Calculated properties

Within DFT-r2SCAN, PtAgBi (F-43m) is found to have an average partial charge on platinum by Bader partitioning of -0.77 e, an average partial charge on silver by Bader partitioning of 0.11 e and an average partial charge on bismuth by Bader partitioning of 0.67 e.
In2Se3 (Imm2) was studied in r2SCAN+rVV10, where its Vzz at the In nucleus equals -8.58 ×10²¹ V/m², its In-site field-gradient asymmetry parameter equals 0.05, its In quadrupolar coupling magnitude equals 160 MHz and its highest zero-field quadrupole resonance frequency of the In nuclei equals 26.7 MHz.
V5O12 (P1, #1) was studied in r2SCAN+U, where its nearest-neighbour V–O distance equals 1.63 Å.
K2BiWO4(PO4) (Ibca, #73) was studied in r2SCAN shifted to the HSE06 gap+SOC, where its direct-transition absorption onset at α = 1 × 10⁴ cm⁻¹ equals 4.85 eV, its calculated absorption onset relative to the band gap equals 0.07 eV, its direct-transition absorption onset at α = 10 × 10⁴ cm⁻¹ equals 4.89 eV, its α_dir(589 nm) equals 0.00 per μm and its maximum theoretical PV efficiency for a 0.5-micrometer-thick absorber (direct absorption only) equals 0.0 %.
Within DFT-HSE06, Mo8Ga40C (R-3, #148) is found to have a calculated energy band gap of 0.00 eV.
Rb3Bi2SbTe6 (C2/m, #12) was studied in r2SCAN+rVV10, where its electron DOS mass mde equals 0.26 m_0, its effective density of states for electrons at T = 300 K equals 3.3e+18 cm⁻³, its energy separation to the next conduction band equals 0.77 eV, its effective hole mass equals 1.6 m_0, its hole density-of-states effective mass equals 8.2 m_0 and its effective DOS Nv (T = 300 K) equals 5.9e+20 cm⁻³.
Within r2SCAN+rVV10, K3PmTb2Te6 (C2/m, #12) is found to have an electron DOS mass mde of 1.3 m_0, an effective density of states for electrons at T = 300 K of 3.8e+19 cm⁻³, an energy separation to the next conduction band of 0.23 eV, an effective hole mass of 0.52 m_0, a hole density-of-states effective mass of 1.0 m_0 and an effective DOS Nv (T = 300 K) of 2.5e+19 cm⁻³.
ordered Zr0.25Ti0.75Se2 (R-3m, #166) was studied in r2SCAN+rVV10, where its nearest-neighbour Ti–Se distance equals 2.56 Å and its nearest-neighbour Zr–Se distance equals 2.66 Å.